DFT results

DFT (r2SCAN) predicts that TiTaB2 (Amm2) has a Re(ε) at 633 nm of 6.4 and an imaginary part of the dielectric function at 633 nm of 20.